Crystal  Space group  Method  Result
CuSO$_4$  Pban  r²SCAN+rVV10  hole mass (along c) 3.6 m_e; hole mass (along a) 3.8 m_e; hole mass (along b) 16 m_e
CsNaV$_2$Cl$_8$  R$\bar{3}$  r²SCAN+U+rVV10  hole mass (in the ab plane) 17 m_e; hole mass (along c) 11 m_e
KAuF$_4$  I4/mcm  r2SCAN  hole mass (in the ab plane) 4.8 m_e; hole mass (along c) 7.6 m_e
TlCeF$_5$  Immm  r2SCAN  hole mass (along c) 1.3 m_e; hole mass (along a) 1.9 m_e
CsCd$_4$P$_3$  P4/mmm  r²SCAN+rVV10  hole mass (in the ab plane) 1.0 m_e; hole mass (along c) 0.29 m_e
PbYCuO3  Cmcm  r2SCAN  hole mass (along c) 0.86 m_e; hole mass (along b) 1.7 m_e; hole mass (along a) 2.5 m_e
C10H12Co2N2O10  P21/c  r²SCAN+rVV10  hole mass (along c) 22 m_e
KCaGeBr5  C2/c  r²SCAN+rVV10  hole mass (at 13° from the normal to the bc plane) 0.48 m_e; hole mass (at 13° from c) 3.7 m_e; hole mass (along b) 8.1 m_e